formula, case, functional, remark, result
an adlayer of CHC on Co(0001), 0.85 nm² cell, rev-vdW-DF2, not checked against measurements, "ΔEf per adsorbate at 8.2 nm^-2 vs. CH4(g) and H2(g), mean 3.00 eV"
NH on TiN(100) with mixed N/Ti termination, lateral cell area: 1.07 nm², RPBE//rev-vdW-DF2, "not checked against measurements; the surface itself rearranges; may be far too high, as forms that rebuild the surface were set aside", "ΔEf per adsorbate at 7.5 nm^-2 vs. NH3(g) and H2(g), mean 1.26 eV"
Cp/Ir(111), lateral cell area: 1.03 nm², RPBE//rev-vdW-DF2, not checked against measurements, "ΔEf per adsorbate at 1.0 nm^-2 vs. CH4(g) and H2(g), mean 5.64 eV; ΔEf per adsorbate at 1.9 nm^-2 vs. CH4(g) and H2(g), mean 5.83 eV; ΔEf per adsorbate at 2.9 nm^-2 vs. CH4(g) and H2(g), mean 6.10 eV; ΔEf per adsorbate at 3.9 nm^-2 vs. CH4(g) and H2(g), mean 6.71 eV"
"F* adlayer on C54-TiSi2(131) (Si/Ti termination, a < b < c)", lateral cell area: 1.11 nm², rev-vdW-DF2, not checked against measurements, "average formation energy per adsorbed species at 12.7 per square nanometre, relative to F2 in the gas phase -3.86 eV"
atomic nitrogen adsorbed as a layer on Pt(111), lateral cell area: 1.29 nm², optB88-vdW//rev-vdW-DF2, -, "average formation energy per adsorbed species at 0.8 per square nanometre, relative to N2 in the gas phase 0.25 eV; average formation energy per adsorbed species at 2.3 per square nanometre, relative to N2 in the gas phase 0.31 eV; average formation energy per adsorbed species at 4.7 per square nanometre, relative to N2 in the gas phase 0.52 eV; average formation energy per adsorbed species at 5.4 per square nanometre, relative to N2 in the gas phase 0.57 eV; average formation energy per adsorbed species at 7.0 per square nanometre, relative to N2 in the gas phase 0.78 eV; average formation energy per adsorbed species at 9.3 per square nanometre, relative to N2 in the gas phase 1.08 eV"
atomic Cl adlayer on N-terminated ε-TaN(10-11), lateral cell area: 1.12 nm², r2SCAN+rVV10//rev-vdW-DF2, not checked against measurements; the surface itself rearranges; lies above a mixture of thinner and denser layers in rev-vdW-DF2, "average formation energy per adsorbed species at 11.6 per square nanometre, relative to Cl2 in the gas phase -2.13 eV"
an adlayer of atomic O on Si-terminated MnP-type RhSi(011) (axes b < a < c), 1.58 nm² cell, r2SCAN+rVV10//rev-vdW-DF2, not checked against measurements; the surface itself rearranges; lies above a mixture of thinner and denser layers in rev-vdW-DF2, "average formation energy per adsorbed species at 5.1 per square nanometre, relative to O2 in the gas phase -2.42 eV; average formation energy per adsorbed species at 7.6 per square nanometre, relative to O2 in the gas phase -2.62 eV"
adsorbed layer of NH2 on Si-terminated TaSi2(10-12), lateral cell area: 1.53 nm², rev-vdW-DF2, not checked against measurements, "ΔEf per adsorbate at 0.7 nm^-2 vs. NH3(g) and H2(g), mean -1.23 eV; ΔEf per adsorbate at 2.0 nm^-2 vs. NH3(g) and H2(g), mean -1.18 eV; ΔEf per adsorbate at 3.9 nm^-2 vs. NH3(g) and H2(g), mean -1.01 eV"
HfN(100) (Hf/N termination) with a cyclopentadienyl adlayer, lateral cell area: 1.54 nm², RPBE//rev-vdW-DF2, not checked against measurements, "ΔEf per adsorbate at 0.6 nm^-2 vs. CH4(g) and H2(g), mean 5.53 eV; ΔEf per adsorbate at 1.3 nm^-2 vs. CH4(g) and H2(g), mean 5.53 eV; ΔEf per adsorbate at 1.9 nm^-2 vs. CH4(g) and H2(g), mean 5.53 eV; ΔEf per adsorbate at 2.6 nm^-2 vs. CH4(g) and H2(g), mean 5.60 eV"
OH on CoAl(110) with mixed Al/Co termination, lateral cell area: 0.91 nm², optB88-vdW//rev-vdW-DF2, not checked against measurements, "ΔEf per adsorbate at 1.1 nm^-2 vs. H2O(g) and H2(g), mean -0.92 eV; ΔEf per adsorbate at 4.4 nm^-2 vs. H2O(g) and H2(g), mean -1.05 eV"
adsorbed layer of W atoms on Si-terminated tetragonal WSi2(112), lateral cell area: 1.24 nm², rev-vdW-DF2, "not checked against measurements; the surface itself rearranges; lies above a mixture of thinner and denser layers in rev-vdW-DF2; may be far too high, as forms that rebuild the surface were set aside", "average formation energy per adsorbate at a coverage of 9.6 nm⁻², relative to bulk W 0.98 eV"
Si-terminated TiSi(210) (unit cell with b < c < a) with an adsorbed layer of N(CH3)2, lateral cell area: 0.97 nm², r2SCAN+rVV10//rev-vdW-DF2, not checked against measurements, "mean formation energy per adsorbate at 1.0 per nm², referenced to CH4(g), NH3(g) and H2(g) 1.27 eV; mean formation energy per adsorbate at 2.1 per nm², referenced to CH4(g), NH3(g) and H2(g) 1.32 eV; mean formation energy per adsorbate at 3.1 per nm², referenced to CH4(g), NH3(g) and H2(g) 1.35 eV; mean formation energy per adsorbate at 4.1 per nm², referenced to CH4(g), NH3(g) and H2(g) 1.40 eV; mean formation energy per adsorbate at 5.1 per nm², referenced to CH4(g), NH3(g) and H2(g) 1.55 eV; mean formation energy per adsorbate at 6.2 per nm², referenced to CH4(g), NH3(g) and H2(g) 1.93 eV"
C2H5 on Al3Sc(111) with mixed Al/Sc termination, lateral cell area: 1.16 nm², r2SCAN+rVV10//rev-vdW-DF2, not checked against measurements, "ΔEf per adsorbate at 7.7 nm^-2 vs. CH4(g) and H2(g), mean 1.54 eV; ΔEf per adsorbate at 8.6 nm^-2 vs. CH4(g) and H2(g), mean 1.71 eV; ΔEf per adsorbate at 10.3 nm^-2 vs. CH4(g) and H2(g), mean 1.97 eV"
CH2CHCH2 on CoSi(100) with mixed Co/Si termination, lateral cell area: 1.17 nm², r2SCAN+rVV10//rev-vdW-DF2, not checked against measurements; the slab's lower magnetic state isn't used, "ΔEf per adsorbate at 0.9 nm^-2 vs. CH4(g) and H2(g), mean 2.02 eV; ΔEf per adsorbate at 1.7 nm^-2 vs. CH4(g) and H2(g), mean 2.05 eV; ΔEf per adsorbate at 2.6 nm^-2 vs. CH4(g) and H2(g), mean 2.12 eV; ΔEf per adsorbate at 3.4 nm^-2 vs. CH4(g) and H2(g), mean 2.17 eV; ΔEf per adsorbate at 4.3 nm^-2 vs. CH4(g) and H2(g), mean 2.34 eV; ΔEf per adsorbate at 5.1 nm^-2 vs. CH4(g) and H2(g), mean 2.60 eV"
an adlayer of RuCp on Ru(0001), 1.02 nm² cell, optB88-vdW//rev-vdW-DF2, not checked against measurements, "integral formation energy per adsorbate at 1.0 nm⁻², Ru(s)/CH4(g)/H2(g) references 4.89 eV; integral formation energy per adsorbate at 2.0 nm⁻², Ru(s)/CH4(g)/H2(g) references 4.97 eV; integral formation energy per adsorbate at 2.9 nm⁻², Ru(s)/CH4(g)/H2(g) references 4.94 eV; integral formation energy per adsorbate at 3.9 nm⁻², Ru(s)/CH4(g)/H2(g) references 5.04 eV"
adlayer of atomic Si on Mo/Si-terminated tetragonal MoSi2(110), lateral cell area: 1.25 nm², r2SCAN+rVV10//rev-vdW-DF2, not checked against measurements; at best metastable in rev-vdW-DF2, "ΔEf per adsorbate at 15.2 nm^-2 vs. SiH4(g) and H2(g), mean -0.25 eV; ΔEf per adsorbate at 16.0 nm^-2 vs. SiH4(g) and H2(g), mean -0.21 eV; ΔEf per adsorbate at 16.8 nm^-2 vs. SiH4(g) and H2(g), mean -0.12 eV"
Cp adlayer on Si-terminated Mo3Si(110), lateral cell area: 1.35 nm², r2SCAN+rVV10//rev-vdW-DF2, not checked against measurements, "ΔEf per adsorbate at 0.7 nm^-2 vs. CH4(g) and H2(g), mean 5.91 eV; ΔEf per adsorbate at 1.5 nm^-2 vs. CH4(g) and H2(g), mean 5.92 eV; ΔEf per adsorbate at 2.2 nm^-2 vs. CH4(g) and H2(g), mean 5.95 eV; ΔEf per adsorbate at 3.0 nm^-2 vs. CH4(g) and H2(g), mean 5.97 eV; ΔEf per adsorbate at 3.7 nm^-2 vs. CH4(g) and H2(g), mean 6.24 eV; ΔEf per adsorbate at 4.4 nm^-2 vs. CH4(g) and H2(g), mean 6.42 eV"
adsorbed layer of CH3O on Si-terminated NbSi2(10-12), lateral cell area: 1.53 nm², optB88-vdW//rev-vdW-DF2, not checked against measurements; the surface itself rearranges, "mean formation energy per adsorbate at 7.8 per nm², referenced to CH4(g), H2O(g) and H2(g) -0.16 eV; mean formation energy per adsorbate at 8.5 per nm², referenced to CH4(g), H2O(g) and H2(g) -0.10 eV; mean formation energy per adsorbate at 9.1 per nm², referenced to CH4(g), H2O(g) and H2(g) 0.00 eV; mean formation energy per adsorbate at 11.7 per nm², referenced to CH4(g), H2O(g) and H2(g) 0.33 eV"
an adlayer of NH2 on Ni/Si-terminated NiSi(010) (axes b < a < c), 1.16 nm² cell, optB88-vdW//rev-vdW-DF2, "not checked against measurements; the surface itself rearranges; lies above a mixture of thinner and denser layers in rev-vdW-DF2; may be far too high, as forms that rebuild the surface were set aside", "ΔEf per adsorbate at 13.0 nm^-2 vs. NH3(g) and H2(g), mean -0.29 eV"
an adlayer of NH on Al/Ir-terminated IrAl(110), 1.02 nm² cell, rev-vdW-DF2, not checked against measurements; the surface itself rearranges, "ΔEf per adsorbate at 9.8 nm^-2 vs. NH3(g) and H2(g), mean -0.04 eV; ΔEf per adsorbate at 11.7 nm^-2 vs. NH3(g) and H2(g), mean 0.13 eV; ΔEf per adsorbate at 12.7 nm^-2 vs. NH3(g) and H2(g), mean 0.23 eV; ΔEf per adsorbate at 13.7 nm^-2 vs. NH3(g) and H2(g), mean 0.35 eV"
BH adsorbed on W(110), lateral cell area: 1.14 nm², optB88-vdW//rev-vdW-DF2, lies above a mixture of thinner and denser layers in rev-vdW-DF2, "ΔEf per adsorbate at 2.6 nm^-2 vs. BH3(g) and H2(g), mean -1.90 eV; ΔEf per adsorbate at 10.5 nm^-2 vs. BH3(g) and H2(g), mean -1.85 eV"
adlayer of RhCp on Rh(111), lateral cell area: 1.57 nm², RPBE//rev-vdW-DF2, not checked against measurements; lies above a mixture of thinner and denser layers in rev-vdW-DF2, "integral formation energy per adsorbate at 1.3 nm⁻², Rh(s)/CH4(g)/H2(g) references 6.42 eV; integral formation energy per adsorbate at 5.1 nm⁻², Rh(s)/CH4(g)/H2(g) references 7.63 eV"
adlayer of atomic Mo on Mo/N-terminated β-Mo2N(001), lateral cell area: 1.08 nm², rev-vdW-DF2, not checked against measurements; at best metastable in rev-vdW-DF2, "average formation energy per adsorbate at a coverage of 20.4 nm⁻², relative to bulk Mo 0.54 eV"
adsorbed layer of CN on Si-terminated Mo5Si3(110), lateral cell area: 1.01 nm², r2SCAN+rVV10//rev-vdW-DF2, "not checked against measurements; the surface itself rearranges; at best metastable in rev-vdW-DF2; may be far too high, as forms that rebuild the surface were set aside", "mean formation energy per adsorbate at 13.9 per nm², referenced to CH4(g), NH3(g) and H2(g) 3.41 eV; mean formation energy per adsorbate at 14.9 per nm², referenced to CH4(g), NH3(g) and H2(g) 3.63 eV"